Calculated properties

formula, symmetry, system, experiment, method, remark, result
ordered Mg₀.₅Zn₀.₅GeO₂, Cmmm, -, -, DFT-PBE, -, calculated band gap 0.0 eV
δ′-NbN, P63/mmc, "(10-10) surface, 5.2 Å film", NbN (phase not stated): work function = 3.92 eV, DFT-PBEsol, -, work function 3.5 eV
Sr₂TiSnO₆, I4/m, -, -, DFT-PBE, -, calculated smallest direct gap 2.912 eV
MnO₂, -, "(100) surface slab, about 9 Å thick, with S for the outermost O", -, DFT-PBEsol, -, calculated band gap 0.0 eV
KCrSb₂S₇, C2, -, -, DFT-r2SCAN, doubtful: it includes the strain energy of another functional's geometry, energy of formation -0.5 eV/atom
BaAg₂S₂(11-20) surface, P-3m1, 4.4 Å film, -, HSE06@PBE, -, calculated smallest direct gap 2.267 eV
BiSbTe₃, C2/m, -, -, PET-OMat-S+D3(BJ) (machine-learned potential), -, energy of formation -0.2 eV/atom
PbZnSeTe, R3m, "sheet, 4 layers", -, DFT-HSE06, -, calculated smallest direct gap 1.042 eV